Computed values

orthorhombic Al$_{8}$CuPtRh$_{2}$ (space group C222, No. 21), Co atom occupying a Cu lattice site, 1 out of 4; BEEF-vdW (remark: doubtful: it includes the strain energy of another functional's geometry); ΔE$_{sub}$: 0.12 eV